r2SCAN run on Zr6IrN4 (space group Cmcm) finished: principal component of the electric field gradient at the iridium site = 35.2 ×10²¹ V/m², iridium electric field gradient (EFG) asymmetry parameter = 0.51, magnitude of e²qQ/h at the Ir site = 695 MHz, highest Ir NQR frequency = 363 MHz
r2SCAN run on Ca5Zn2In (space group I4/mcm) finished: principal component of the electric field gradient at the zinc site = -1.88 ×10²¹ V/m², zinc electric field gradient (EFG) asymmetry parameter = 0.54, magnitude of e²qQ/h at the Zn site = 5.56 MHz, highest Zn NQR frequency = 1.58 MHz, principal component of the electric field gradient at the indium site = 3.59 ×10²¹ V/m², indium electric field gradient (EFG) asymmetry parameter = 0.00
r2SCAN run on TiPt2Zn (space group I4/mmm, No. 139) finished: principal component of the electric field gradient at the zinc site = 0.08 ×10²¹ V/m², magnitude of e²qQ/h at the Zn site = 0.242 MHz, highest Zn NQR frequency = 0.073 MHz
r2SCAN run on MoRh2Ir (space group Amm2) finished: principal component of the electric field gradient at the iridium site = 3.91 ×10²¹ V/m², iridium electric field gradient (EFG) asymmetry parameter = 0.51, magnitude of e²qQ/h at the Ir site = 77.2 MHz, highest Ir NQR frequency = 40.2 MHz
r2SCAN run on CaAu(SeO3)2 (space group C2/c, No. 15) finished: principal component of the electric field gradient at the gold site = 20.0 ×10²¹ V/m², gold electric field gradient (EFG) asymmetry parameter = 0.51
r2SCAN run on LaAuAsF (space group P4/nmm, No. 129) finished: principal component of the electric field gradient at the gold site = -0.23 ×10²¹ V/m², gold electric field gradient (EFG) asymmetry parameter = 0.00
r2SCAN run on Ni5Ir2Ga (space group Fmmm, No. 69) finished: principal component of the electric field gradient at the iridium site = -8.04 ×10²¹ V/m², iridium electric field gradient (EFG) asymmetry parameter = 0.64, magnitude of e²qQ/h at the Ir site = 159 MHz, highest Ir NQR frequency = 84.4 MHz
r2SCAN run on La2IrGa7 (space group P-4m2, No. 115) finished: principal component of the electric field gradient at the iridium site = -15.1 ×10²¹ V/m², iridium electric field gradient (EFG) asymmetry parameter = 0.00
r2SCAN+rVV10 run on Sr2Cu (space group C2/m, No. 12) finished: principal component of the electric field gradient at the copper site = 3.62 ×10²¹ V/m², copper electric field gradient (EFG) asymmetry parameter = 0.91, magnitude of e²qQ/h at the Cu site = 19.2 MHz, highest Cu NQR frequency = 10.9 MHz
r2SCAN run on HgZnP2O7 (space group C2, No. 5) finished: principal component of the electric field gradient at the mercury site = 33.8 ×10²¹ V/m², mercury electric field gradient (EFG) asymmetry parameter = 0.22, magnitude of e²qQ/h at the Hg site = 317 MHz, highest Hg NQR frequency = 160 MHz
r2SCAN run on K2CoTe3O12 (space group R-3m) finished: principal component of the electric field gradient at the potassium site = 0.45 ×10²¹ V/m², potassium electric field gradient (EFG) asymmetry parameter = 0.23, magnitude of e²qQ/h at the K site = 0.653 MHz, highest K NQR frequency = 0.329 MHz, principal component of the electric field gradient at the cobalt site = -11.5 ×10²¹ V/m², cobalt electric field gradient (EFG) asymmetry parameter = 0.11
r2SCAN+rVV10 run on Ba5Ga2N4 (space group Cmce, No. 64) finished: principal component of the electric field gradient at the gallium site = 14.1 ×10²¹ V/m², gallium electric field gradient (EFG) asymmetry parameter = 0.60, magnitude of e²qQ/h at the Ga site = 58.2 MHz, highest Ga NQR frequency = 30.8 MHz
r2SCAN run on Y3Ir2AuZn3 (space group P-62m, No. 189) finished: principal component of the electric field gradient at the iridium site = 23.6 ×10²¹ V/m², iridium electric field gradient (EFG) asymmetry parameter = 0.00, magnitude of e²qQ/h at the Ir site = 466 MHz, highest Ir NQR frequency = 233 MHz
r2SCAN run on BaSr2CaPt (space group P4/mmm, No. 123) finished: principal component of the electric field gradient at the platinum site = 6.08 ×10²¹ V/m², platinum electric field gradient (EFG) asymmetry parameter = 0.00
r2SCAN run on La4PtIn (space group F-43m) finished: principal component of the electric field gradient at the platinum site = 32.9 ×10²¹ V/m², platinum electric field gradient (EFG) asymmetry parameter = 0.00
r2SCAN+rVV10 run on C14H14Cl2HgN2O (space group P-1) finished: principal component of the electric field gradient at the mercury site = -31.9 ×10²¹ V/m², mercury electric field gradient (EFG) asymmetry parameter = 0.72, magnitude of e²qQ/h at the Hg site = 298 MHz, highest Hg NQR frequency = 161 MHz
r2SCAN run on Nb2VAuN (space group P4/mmm, No. 123) finished: principal component of the electric field gradient at the gold site = -9.05 ×10²¹ V/m², gold electric field gradient (EFG) asymmetry parameter = 0.00, magnitude of e²qQ/h at the Au site = 120 MHz, highest Au NQR frequency = 59.8 MHz
r2SCAN run on Zr3Ir2PdZn3 (space group P-62m, No. 189) finished: principal component of the electric field gradient at the iridium site = 32.4 ×10²¹ V/m², iridium electric field gradient (EFG) asymmetry parameter = 0.00
r2SCAN run on NiPt3B (space group R-3m, No. 166) finished: principal component of the electric field gradient at the boron site = -0.37 ×10²¹ V/m², magnitude of e²qQ/h at the B site = 0.363 MHz, highest B NQR frequency = 0.182 MHz
r2SCAN run on Rh2PtZn (space group Cm, No. 8) finished: principal component of the electric field gradient at the platinum site = 2.95 ×10²¹ V/m², platinum electric field gradient (EFG) asymmetry parameter = 0.43
r2SCAN+rVV10 run on Rb2HgPdI6 (space group I4/mmm) finished: principal component of the electric field gradient at the mercury site = -43.5 ×10²¹ V/m², mercury electric field gradient (EFG) asymmetry parameter = 0.00, magnitude of e²qQ/h at the Hg site = 407 MHz, highest Hg NQR frequency = 204 MHz
r2SCAN run on TaNbRuPt (space group Pmmm, No. 47) finished: principal component of the electric field gradient at the tantalum site = -0.81 ×10²¹ V/m², tantalum electric field gradient (EFG) asymmetry parameter = 0.42, magnitude of e²qQ/h at the Ta site = 61.8 MHz, highest Ta NQR frequency = 13.0 MHz, niobium electric field gradient (EFG) asymmetry parameter = 0.39
r2SCAN run on Ba3Pt2Ga2 (space group Immm, No. 71) finished: principal component of the electric field gradient at the platinum site = -29.9 ×10²¹ V/m², platinum electric field gradient (EFG) asymmetry parameter = 0.03
r2SCAN run on Nb2Ni2Pt (space group P4/mbm, No. 127) finished: principal component of the electric field gradient at the platinum site = 21.9 ×10²¹ V/m², platinum electric field gradient (EFG) asymmetry parameter = 0.00
r2SCAN run on Ac2AuIrO8 (space group P-1, No. 2) finished: principal component of the electric field gradient at the iridium site = 18.6 ×10²¹ V/m², iridium electric field gradient (EFG) asymmetry parameter = 0.61, magnitude of e²qQ/h at the Ir site = 367 MHz, highest Ir NQR frequency = 194 MHz
r2SCAN run on SrHg2In2 (space group I4/mmm, No. 139) finished: principal component of the electric field gradient at the mercury site = -9.38 ×10²¹ V/m², mercury electric field gradient (EFG) asymmetry parameter = 0.00
r2SCAN run on EuAu (space group Pnma, No. 62) finished: principal component of the electric field gradient at the gold site = 12.8 ×10²¹ V/m², gold electric field gradient (EFG) asymmetry parameter = 0.74
r2SCAN+rVV10 run on La8IrSe4S3 (space group R-3m, No. 166) finished: principal component of the electric field gradient at the iridium site = 4.33 ×10²¹ V/m², iridium electric field gradient (EFG) asymmetry parameter = 0.00, magnitude of e²qQ/h at the Ir site = 85.3 MHz, highest Ir NQR frequency = 42.7 MHz
r2SCAN run on Cu2HgSnS4 (space group Pmn2_1, No. 31) finished: principal component of the electric field gradient at the mercury site = -2.53 ×10²¹ V/m², mercury electric field gradient (EFG) asymmetry parameter = 0.62
r2SCAN run on Y5Rh2Au (space group I4/mcm, No. 140) finished: principal component of the electric field gradient at the rhodium site = -7.15 ×10²¹ V/m², rhodium electric field gradient (EFG) asymmetry parameter = 0.19, principal component of the electric field gradient at the gold site = -0.40 ×10²¹ V/m², gold electric field gradient (EFG) asymmetry parameter = 0.00, magnitude of e²qQ/h at the Au site = 5.36 MHz, highest Au NQR frequency = 2.68 MHz
r2SCAN run on Rh6Pt (space group C2/m, No. 12) finished: principal component of the electric field gradient at the platinum site = -0.46 ×10²¹ V/m², platinum electric field gradient (EFG) asymmetry parameter = 0.43
r2SCAN+rVV10 run on SrAuSb (space group P-6m2, No. 187) finished: principal component of the electric field gradient at the gold site = 38.6 ×10²¹ V/m², gold electric field gradient (EFG) asymmetry parameter = 0.00